compound	space group	system	method	remark	defect formation energy [eV]
triclinic ordered W2.5Mo2.5Ge3	P1	V_Ge^{0} center (next to 5 Mo and 5 W), 32-site supercell, all Δμ = 0 relative to the elemental phases	SOGGA	doubtful: it includes the strain energy of another functional's geometry	2.6